Simulation summary

## CdGa4As4Se (R3m)
PET-OMat-S+D3(BJ) (machine-learned potential) results
remark: without LO-TO splitting
highest phonon wavenumber at q = 0 (without LO–TO splitting): 267 1/cm

## HfRuRhGa (F-43m, no. 216)
HISS results
remark: without LO-TO splitting
highest phonon wavenumber at q = 0 (without LO–TO splitting): 234 1/cm

## W2SiP (P4mm, no. 99)
PBEsol results
remark: without LO-TO splitting
highest phonon wavenumber at q = 0 (without LO–TO splitting): 380 1/cm

## PdPt (C2/m, no. 12)
PET-MAD-S 1.6 (machine-learned potential) results
remark: without LO-TO splitting
highest phonon wavenumber at q = 0 (without LO–TO splitting): 206 1/cm

## Mg4Pt3AuGa2 (C2), +3% biaxial strain in the (001) plane
PBEsol results
remark: without LO-TO splitting
highest phonon wavenumber at q = 0 (without LO–TO splitting): 279 1/cm

## Hf2TiS2Se4 (P3m1, no. 156)
r2SCAN+D3(BJ) results
remark: without LO-TO splitting
highest phonon wavenumber at q = 0 (without LO–TO splitting): 329 1/cm

## Pd3Cu5 (Cmmm, no. 65), uniaxial [001] strain of +2.4%
SevenNet-0 (machine-learned potential) results
remark: doubtful: it relaxed to a cell whose proportions differ from the given one's by over 8%; without LO-TO splitting
highest phonon wavenumber at q = 0 (without LO–TO splitting): 219 1/cm

## Li3RhO4 (Cmmm, no. 65)
SevenNet-l3i5 (machine-learned potential) results
remark: not the ground state; without LO-TO splitting
highest phonon wavenumber at q = 0 (without LO–TO splitting): 612 1/cm